Ba$_{6}$Ni$_{5}$O$_{15}$ in R32, No. 155 was studied in PBEsol, where its net magnetic moment μ equals 0.1 μB per atom.